## Ir(111), with a quarter layer of O in fcc hollows (2×2), surface Ir atom (bonded to 9 Ir, and to Al of the adsorbate; 1.2 Å below the adsorbate-free surface's top heavy atom) beside reacted AlMeCl2 (split into AlCl2 (on Ir and O) and CH3 (on O)), coverage 0.98 per nm²
RPBE ΔSCF on r²SCAN+rVV10 geometries results
remark: its lab check passed, but had no case like this; other products may be lower
core-level Ir 4f7/2 binding energy (from the Fermi level, calibrated to one measured line): 60.45 eV
core-level Ir 4f7/2 binding-energy shift (relative to the substrate's own line): -0.36 eV